(CH<sub>3</sub>)<sub>3</sub>CNH<sub>2</sub>/Rh(111) precovered with hfac at a density of 1.3 nm⁻², 1.57 nm² cell, hfac: hexafluoroacetylacetonate by r²SCAN+rVV10//rev-vdW-DF2 (remark: the same calculation in rev-vdW-DF2 missed its lab check on clean surfaces; the slab's lower magnetic state isn't used) -> E<sub>ads</sub> (negative if bound) -2.12 eV
Ru(cymene)(tmm) adsorbed on Ru(0001) precovered with 1.9 tmm per nm², 1.59 nm² cell, cymene: p-cymene, tmm: trimethylenemethane by rev-vdW-DF2 (remark: this method missed its lab check on clean surfaces) -> E<sub>ads</sub> (negative if bound) -0.99 eV
SiHCl<sub>3</sub>(ads) on CoSi<sub>2</sub>(111) (Si-term., 1.8 PF<sub>3</sub>/nm² preadsorbed), 1.12 nm² of surface per periodic cell by optB88-vdW//rev-vdW-DF2 (remark: the same calculation in rev-vdW-DF2 missed its lab check on clean surfaces) -> E<sub>ads</sub> (negative if bound) -0.63 eV, adsorption energy penalty vs. the clean surface (positive = weaker binding) -0.13 eV
SiH<sub>3</sub>N(CH<sub>3</sub>)<sub>2</sub> adsorbate on tetragonal MoSi<sub>2</sub>(112) (Si termination) precovered with PF<sub>3</sub> at 4.0 nm⁻², 1.24 nm² of surface per periodic cell by optB88-vdW//rev-vdW-DF2 (remark: the same calculation in rev-vdW-DF2 missed its lab check on clean surfaces; the surface itself rearranges; the layer rearranges into a lower form than its reference; an adsorbed state may be short-lived; the layer has a lower arrangement that the search missed; the search may have missed a lower arrangement of the layer) -> E<sub>ads</sub> (negative if bound) -0.62 eV